Computed values

Task: estimate the r2SCAN with spin–orbit coupling result for HfOsSi (space group Ima2, orthorhombic) (r2SCAN structure, axes c < a < b).
Answer: product ρλ of resistivity and mean free path (constant mean free path, along a) 17.5 ×10⁻¹⁶ Ω m², product ρλ of resistivity and mean free path (constant mean free path, along b) 70.7 ×10⁻¹⁶ Ω m², product ρλ of resistivity and mean free path (constant mean free path, along c) 58.9 ×10⁻¹⁶ Ω m² and product ρλ of resistivity and mean free path (constant mean free path, from the conductivity's mean over directions) 34.0 ×10⁻¹⁶ Ω m²

Q: What does hybrid DFT (HSE06) give for an interstitial lithium atom in 1T-HfS₂ (remark: a lower state may be missing; this method missed its lab check)?
A: The highest stable charge is 1 e and the lowest stable charge is 0.00 e.

Task: estimate the transition-state theory on optB88-vdW//r2SCAN+rVV10 result for the reaction MoCl5 → MoCl4* + Cl* at a full inhibitor layer of trimethoxy(propyl)silane (bound by Si(nPr)(OMe)3 + H* → SiC5H13O2* + CH4O; 2.0 per nm²) on amorphous TiO₂ surface with an OH density of 4.1 nm⁻² (1.46 nm² cell, gas at 10 Pa) (remark: not checked against measurements; from a constrained structure, not a true saddle; one patch of a glass that a learned potential made; the product can fall back, so it assumes a further step that takes 1 s; the true top may be higher; with estimated vibrations).
Answer: log10 of the net rate per site in s⁻¹, ignoring competing reactions (250 °C) 0.2, log10 of the net rate per site in s⁻¹, ignoring competing reactions (400 °C) -3.0 and log10 of the net rate per site in s⁻¹, ignoring competing reactions (550 °C) -5.0

Q: What does PBE0-D3(BJ) give for the gas-phase reaction Sn(hmds)2 + HF → SnF(hmds) + SiMe3(NHSiMe3) (hmds: bis(trimethylsilyl)amido)?
A: The magnitude of the transition state's imaginary frequency is 175 cm-1, the F-H distance in the transition state (breaking bond) is 1.043 Å, the Sn-N distance in the transition state (breaking bond) is 2.226 Å, the N-H distance in the transition state (forming bond) is 1.448 Å and the Sn-F distance in the transition state (forming bond) is 2.579 Å.

Q: What does B2GP-PLYP-D3(BJ)//ωB97X-D3(BJ) give for the gas-phase dissociative ionization e⁻ + LaCl2(NMe2) → LaCl2⁺ + NMe2 + 2 e⁻ (remark: not checked against measurements)?
A: The thermochemical threshold energy at 0 K is 9.68 eV.

Task: estimate the DFT (r2SCAN) result for Ni at the Cu(111)/β-Si₃N₄(0001) coincidence interface (substituting on the most open Cu site, one solute atom per 0.50 nm², matched at 9:1 surface cells, rotated by 0°, Si3N4 strained by -0.3% and -0.3%) (remark: not checked against measurements; an idealized interface, with no sites tried inside the Si3N4).
Answer: segregation energy from a substitutional site in bulk Cu (negative if bound) 0.19 eV

Task: estimate the PBEsol + Landauer transport result for C at the 22° (10 9̄ 1̄ 7)/(5 1̄1 6 7) asymmetric GB in hcp Ru (lowest arrangement found, 6.75 solute atoms per nm²) (remark: the same calculation in r2SCAN missed its lab check on pure metals' clean boundaries).
Answer: specific resistance added to the clean boundary's 0.092 fΩ m², specific resistance 0.759 fΩ m², mean electron reflection probability (incident from the (10 -9 -1 7) grain) 54.0 %, mean electron reflection probability (incident from the (5 -11 6 7) grain) 55.1 % and Landauer conductance per area 0.7183 ×10¹⁵ S/m²

Q: What does rev-vdW-DF2 give for the (001) facet of θ-CuAl₂, Al-terminated, with adsorbed N(CH₃)₂ (1.46 nm² cell) (remark: not checked against measurements; the surface itself rearranges; at best metastable in rev-vdW-DF2; may be far too high, as forms that rebuild the surface were set aside)?
A: The mean formation energy per adsorbate (6.2 per nm², against CH4(g), NH3(g) and H2(g)) is 1.50 eV.

Task: estimate the HSE06 on r2SCAN geometries result for an O atom (bonded to 1 In and 2 Ga; 2.72 Å from the defect) at an O vacancy holding one H (charge -1; as H on metal; the missing O was bonded to 2 In and 1 Ga; nearest metals Ga at 2.0 Å, In at 2.6 Å, In at 2.9 Å, Ga at 2.9 Å and Zn at 3.3 Å) in amorphous InGaZnO₄ with a low mass density of 5.53 g cm⁻³ (remark: such values missed their lab check; a learned potential made the glass; metals trap two of the electrons, and in HSE06 such forms are almost never as stable as charge +1).
Answer: quadrupole coupling C_Q of ¹⁷O 5.53 MHz

Q: What does r2SCAN ΔSCF on r2SCAN+rVV10 geometries give for a Si atom (bonded to 3 H and N; Si-N 1.73 Å; one of 2 alike) of intact adsorbed trisilylamine on Mo(110), with half a layer of O in threefold hollows (2×1) (coverage 0.89 per nm²) (remark: its lab check passed, but had no case like this; at best metastable, as a reacted form is lower)?
A: The core-level Si 2p3/2 binding energy (from the Fermi level, calibrated to one measured line) is 101.06 eV.

Q: What does scalar-relativistic MP2 give for an isolated pair of neutral Si and S atoms (lowest electronic state found, relative to the separate atoms) (remark: not checked against measurements)?
A: The interaction energy (0.125 Å apart) is 11286.9 eV, the interaction energy (0.15 Å apart) is 8266.9 eV, the interaction energy (0.2 Å apart) is 4798.9 eV, the interaction energy (0.25 Å apart) is 3015.5 eV, the interaction energy (0.3 Å apart) is 2031.9 eV and the interaction energy (0.4 Å apart) is 1100.3 eV.

Task: estimate the r2SCAN+rVV10 result for the etch step (*O)3Si(CH3) + HF(g) → (*O)2SiF(CH3) + *OH (HF breaking the Si-O back bond) on a-SiO₂ (4.1 Si-CH₃/nm²) (at the Si that starts bonded to O at 1.61, O at 1.64, O at 1.66 and C at 1.84 Å, whose 1.66 Å bond breaks, 1.45 nm² cell) (remark: one patch of a glass that a learned potential made; one site of one small amorphous model).
Answer: Si-F distance at the transition state (a bond that the reaction forms) 1.94 Å, O-H distance at the transition state (a bond that the reaction forms) 1.09 Å, F-H distance at the transition state (a bond that the reaction breaks) 1.28 Å, Si-O distance at the transition state (a bond that the reaction breaks) 1.87 Å and lower bound on the transition state's imaginary frequency 491 cm-1